Simulation summary

[r2SCAN+rVV10 with HSE06 band edges] AgAuSe3Te (P2_1/m), N incorporated on the Se sublattice, 2e site (0.4, 0.25, 0.35): N_unpaired (q = 0) = 1, N_unpaired (q = -1) = 0.00